DFT results

Compound & System & Theory & Remark & ¹⁷O NMR quadrupolar coupling parameter C_Q [MHz] \\
\hline
amorphous form of InGaZnO$_{4}$ & O atom (bonded to 1 In and 2 Ga; 2.65 Å from the defect) at interstitial H (charge -1; as H on metal; nearest metals Ga at 1.7 Å, Zn at 1.7 Å, Ga at 3.0 Å, In at 3.3 Å and Ga at 3.4 Å) & HSE06 on r²SCAN geometries & such values missed their lab check; a learned potential made the glass; the structure isn't a minimum in HSE06; usually not the lowest form at this charge & 3.76 \\